First-principles data

| Crystal | Functional | Remark | Result |
|---|---|---|---|
| single Ru adatom on Cu(100) with 0.25 ML Si substituted into the top layer | transition-state theory on PBEsol with r2SCAN+rVV10's prefactor | not checked against measurements; the adatom is metastable, as it's lower once it enters or rearranges the surface; functionals disagree on its spin; the added element's arrangement is assumed; the prefactor is assumed, and may be tenfold off; only a scale, as the barrier is under 3 kT | adatom-surface atom exchange rate per path at 250 °C 2.7e+11 s⁻¹; adatom-surface atom exchange rate per path at 400 °C 5e+11 s⁻¹ |
| single Ru adatom on Mo(110) with 0.25 ML Pb substituted into the top layer | transition-state theory on PBEsol with r2SCAN+rVV10's prefactor | not checked against measurements; the adatom is metastable, as it's lower once it enters or rearranges the surface; the added element's arrangement is assumed; the prefactor is assumed, and may be tenfold off | adatom-surface atom exchange rate per path at 25 °C 170 s⁻¹; adatom-surface atom exchange rate per path at 100 °C 16000 s⁻¹; adatom-surface atom exchange rate per path at 250 °C 2.9e+06 s⁻¹; adatom-surface atom exchange rate per path at 400 °C 5.2e+07 s⁻¹ |